crystal	symmetry	system	theory	IP [eV]
TaIrO4	C2/m, no. 12	(100) slab, 5.9 Å thick	sX-LDA	8.2
MgCd2STe2	P3m1	(11-20) surface, 6.6 Å film	HSEsol	6.1
Cd2HgS2Se	Cmc21, no. 36	(100) slab, 6.3 Å thick	DFT-r2SCAN	6.0
YSO	Cmce	(110) surface, 5.1 Å film	DFT (LDA)	4.8
MgCdHgS3	-	(010) film, about 8 Å thick ({100} on the underlying tetragonal axes), with Te for the outermost S	DFT-r2SCAN	4.9
CdHg2S3	Imm2, no. 44	(100) slab, 8.3 Å thick	DFT-PBEsol	5.7
ScBi3O6	P21/c, no. 14	(010) slab, 6.2 Å thick	DFT-PBEsol	5.5
Mg2STe	R3m, no. 160	(11-20) slab, 10.6 Å thick	DFT-PBEsol	5.6